Computed values

When Fr3K2AgSb2 (space group R-3m) is calculated with GGA-PBEsol, the c33 is 36.99 GPa, the c44 is 5.89 GPa, the Voigt-Reuss-Hill Poisson ratio ν_VRH is 0.274, the polycrystalline P-wave velocity is 2.199 km/s, the vt (polycrystal) is 1.227 km/s and the Debye characteristic temperature from elastic data is 117.7 K.
When InAl4N2P3 (space group R3m) is calculated with HSE, the ΔHf is -0.56 eV atom⁻¹.
We ran r²SCAN on the (010) surface plane of Rh6NiAl5 (space group Cmmm) (18.8-Å-thick slab) and found that its calculated band gap is 0.00 eV.
We ran r²SCAN on Mg2Ta2Ir3 (space group R-3m) and found that its electronic DOS in a window of about ±0.4 eV centered on the Fermi energy is 0.341 states/eV per atom.